thermal ALD of CuAl on Al/Cu-terminated η2-CuAl(001) (axes b < c < a) from [CuI]3, then Al(CH3)2Cl, then H2, doses: 10 Pa for 2 s then 100 Pa for 10 s then 100 Pa for 10 s, with 5 s purges by a mean-field microkinetic model on RPBE//rev-vdW-DF2 (worse than guessing on published processes) (remark: this model missed its lab check; growth may be false or begin too cold, as the functionals may put it too far downhill; growth from the precursor alone may be false; saturation is unsure, as dense layers rebuild the surface; self-limited growth, off the film's composition) => net growth per cycle of aluminum at a deposition temperature of 200 °C 0.00 atoms/nm², net growth per cycle of copper at a deposition temperature of 200 °C 4.0 atoms/nm²
thermal ALD of CuAl2 on Al-terminated θ-CuAl2(001) from Cu(hfac)(cod), then AlCl3, then H2, doses: 10 Pa for 2 s then 100 Pa for 10 s then 100 Pa for 10 s, with 5 s purges, cod: 1,5-cyclooctadiene, hfac: hexafluoroacetylacetonate by a mean-field microkinetic model on rev-vdW-DF2 (worse than guessing on published processes) (remark: this model missed its lab check; the precursor already loosens a ligand as it lands; the model has no sink for the precursor's carbon, so any that stays limits growth; saturation is unsure, as dense layers rebuild the surface; no growth of CuAl2; that may be false, as this functional puts deposition too far uphill) => net growth per cycle of aluminum at a deposition temperature of 400 °C 0.00 atoms/nm², net growth per cycle of copper at a deposition temperature of 400 °C 0.00 atoms/nm²
thermal ALD of NiAl from Ni(iPr-amd)2 first, then Al(CH$_{3}$)$_{2}$Cl, then H$_{2}$, on an Al-terminated NiAl(100) surface, doses: 10 Pa for 2 s then 100 Pa for 10 s then 100 Pa for 10 s, with 5 s purges, iPr-amd: N,N'-diisopropylacetamidinate by a mean-field microkinetic model on r2SCAN+rVV10//rev-vdW-DF2 (worse than guessing on published processes) (remark: this model missed its lab check; the model has no sink for the precursor's carbon, so any that stays limits growth; the cycles deposit an excess of the co-reactant's metal, with solid AlN favoured; the co-reactant alone keeps depositing its own metal) => net growth per cycle of aluminum at a deposition temperature of 300 °C 1.7 atoms/nm², net growth per cycle of nickel at a deposition temperature of 300 °C 0.00 atoms/nm², net growth per cycle of aluminum at a deposition temperature of 400 °C 330 atoms/nm², net growth per cycle of nickel at a deposition temperature of 400 °C 0.013 atoms/nm²